* third transition state in the aqueous cleavage of the Ti-O bond of Ti(OSiH3)2(OH)-OSiH3 (a cluster model of a silicate of Ti) by H2O2 (keeping its O-O bond), 3 further explicit waters, etchant at 1 mol/L, a path on which the metal first binds the new group; at this point: 2 H transfers: B3LYP-D4/C-PCM distance between the central Ti and the leaving O 1.827 Å, magnitude of the imaginary frequency ν‡ 305 cm-1
* transition state in the aqueous cleavage of the Ti-O bond of TiF3-OSi(OH)3 (a cluster model of a silicate of Ti) by acid hydrolysis with H3O⁺, 3 further explicit waters, etchant at 1 mol/L, hydrolysis; at this point: Ti-O breaks: B3LYP-D4/C-PCM distance between the central Ti and the leaving O 3.015 Å, magnitude of the imaginary frequency ν‡ 65 cm-1
* the second intermediate in the aqueous cleavage of the Ti-O bond of Ti(OH)3-OTi(OH)3 (a cluster model of TiO2) by HF2⁻, no further explicit waters, etchant at 1 mol/L, a path on which the metal first binds the new group; at this point: with the bond whole and a new group other than water on the metal: B3LYP-D4/C-PCM distance between the central Ti and the leaving O 1.931 Å
* first intermediate in the aqueous cleavage of the Ti-O bond of TiF3-OSi(OH)3 (a cluster model of a silicate of Ti) by HF with H3O⁺, 3 further explicit waters, etchant at 1 mol/L, its parts already together, a path on which the metal first binds the new group; at this point: with the bond whole and a new group other than water on the metal: B3LYP-D4/C-PCM distance between the central Ti and the leaving O 1.821 Å